r2SCAN+rVV10 gives tetragonal C$_{16}$H$_{24}$AgKN$_{4}$O$_{12}$ (I4/m, #87) an O–H nearest-neighbor distance of 0.98 Å, a C–H nearest-neighbor distance of 1.09 Å, a C–O nearest-neighbor distance of 1.23 Å, a C–N nearest-neighbor distance of 1.36 Å, an Ag–N nearest-neighbor distance of 2.00 Å and a K–O nearest-neighbor distance of 2.97 Å.
r²SCAN gives tetragonal Ca$_{2}$NiPt$_{3}$Si$_{4}$ (P$\bar{4}$m2, #115) a shear modulus μ of 44.9 GPa, a modulus of elasticity of 121 GPa, a Poisson's ratio (μ) of 0.35, a crystal density of 8.23 g/cc, a hydrostatic bulk modulus of 133 GPa and an elastic anisotropy index Aᵁ of 0.74.
r²SCAN predicts that orthorhombic Y$_{2}$GaSnGe (Pmmn, #59) has a Ga–Ge nearest-neighbor distance of 2.49 Å, a Ga–Sn nearest-neighbor distance of 2.76 Å and an Y–Ge nearest-neighbor distance of 3.08 Å.
r2SCAN+rVV10 gives orthorhombic RbYMnTe$_{3}$ (Cmcm, #63) a Mn–Te nearest-neighbor distance of 2.69 Å, an Y–Te nearest-neighbor distance of 3.09 Å and a Rb–Te nearest-neighbor distance of 3.65 Å.